Task: estimate the r2SCAN+rVV10 with HSE06 band edges result for P-3m1 HfTe2(0001) on P-1 Fe3Al2Si3(001) (remark: this method failed a lab check: a barrier's change between two metals on one substrate).
Answer: electron Schottky barrier 0.86 eV and hole Schottky barrier 0.14 eV